Mg4As2N (I4/mmm); phonons alone in r2SCAN, at 300 K; mean free path of electrons at 300 K in r2SCAN: 4.0 nm
LiCu2P2 (I4/mmm, No. 139); phonons alone in r2SCAN, at 300 K; mean free path of electrons at 300 K in r2SCAN: 17.6 nm
Mg3Sb (Pm-3m, No. 221); phonons alone in r2SCAN, at 300 K; mean free path of electrons at 300 K in r2SCAN: 14.9 nm
Lu3NiGa5 (P-62m, No. 189); phonons alone in r2SCAN, at 300 K; mean free path of electrons at 300 K in r2SCAN: 11.1 nm
C15 CaPd2 (Fd-3m, No. 227); phonons alone in r2SCAN, at 300 K; mean free path of electrons at 300 K in r2SCAN: 8.4 nm
ScHfP2 (R-3m, No. 166); phonons alone in r2SCAN, at 300 K; mean free path of electrons at 300 K in r2SCAN: 7.8 nm
CsScPd5Te2 (P4/mmm, No. 123); phonons alone in r2SCAN, at 300 K; mean free path of electrons at 300 K in r2SCAN: 6.1 nm
Na2PtH2 (Immm, No. 71); phonons alone in r2SCAN, at 300 K; mean free path of electrons at 300 K in r2SCAN: 40.7 nm
AcAg (Pm-3m, No. 221); phonons alone in r2SCAN, at 300 K; mean free path of electrons at 300 K in r2SCAN: 8.0 nm
Pt4ZnAlSi (P4/mmm, No. 123); phonons alone in r2SCAN, at 300 K; mean free path of electrons at 300 K in r2SCAN: 32.6 nm
Heusler LiNi2Sn; phonons alone in r2SCAN, at 300 K; mean free path of electrons at 300 K in r2SCAN: 10.4 nm
InP3 (indium triphosphide) (R-3m, No. 166); phonons alone in r2SCAN, at 300 K; mean free path of electrons at 300 K in r2SCAN: 13.9 nm
Ti2GaC MAX phase (P63/mmc, No. 194); phonons alone in r2SCAN, at 300 K; mean free path of electrons at 300 K in r2SCAN: 11.7 nm
ε-dititanium nitride (P42/mnm, No. 136); phonons alone in r2SCAN, at 300 K; mean free path of electrons at 300 K in r2SCAN: 5.9 nm
LiCuP (P4/nmm, No. 129); phonons alone in r2SCAN, at 300 K; mean free path of electrons at 300 K in r2SCAN: 10.5 nm
tetragonal germanium phosphide; phonons alone in r2SCAN, at 300 K; mean free path of electrons at 300 K in r2SCAN: 18.0 nm
Y4P3Se (Pm-3m, No. 221); phonons alone in r2SCAN, at 300 K; mean free path of electrons at 300 K in r2SCAN: 15.2 nm
PdRhO2 (R-3m); phonons alone in r2SCAN, at 300 K; mean free path of electrons at 300 K in r2SCAN: 19.4 nm
Mg2PtSi (P63/mmc, No. 194); phonons alone in r2SCAN, at 300 K; mean free path of electrons at 300 K in r2SCAN: 16.4 nm
Sc2IrPd (Fm-3m, No. 225); phonons alone in r2SCAN, at 300 K; mean free path of electrons at 300 K in r2SCAN: 16.9 nm
LaAuSiH (P3m1, No. 156); phonons alone in r2SCAN, at 300 K; mean free path of electrons at 300 K in r2SCAN: 3.5 nm
HfTi2Os3 (P4/mmm, No. 123); phonons alone in r2SCAN, at 300 K; mean free path of electrons at 300 K in r2SCAN: 58.7 nm
SrRhAs (P213); phonons alone in r2SCAN, at 300 K; mean free path of electrons at 300 K in r2SCAN: 8.2 nm
Li3Pd2Pt (R-3c, No. 167); phonons alone in r2SCAN, at 300 K; mean free path of electrons at 300 K in r2SCAN: 26.3 nm